Compound & Case & Theory & Shortest Sc–O bond distance to the ligand's carboxyl O [Å] & max r(Sc–O) for bound carboxyl O [Å] & d$_{min}$(Sc–OH2) [Å] & Largest Sc–O$_w$ bond distance [Å] \\
\hline
[Sc(C$_2$O$_4$)$_2$(H$_2$O)$_3$]⁻ in aqueous solution & pentagonal bipyramidal, singlet, ligand bound by 4 carboxyl O; ligand, in any protonation state: oxalate & B3LYP-D4/C-PCM with no outer waters & 2.099 & 2.168 & 2.214 & 2.246 \\